Computed values

ZrPt5Co2 (space group I4/mmm) (spins alternating (110) planes) was studied in hybrid DFT (HSE06), where its net magnetization equals 0.0 μB/atom.
MgNiGaO4 (space group Imma, #74) was studied in hybrid DFT (HSE06), where its net magnetization equals 0.1 μB/atom.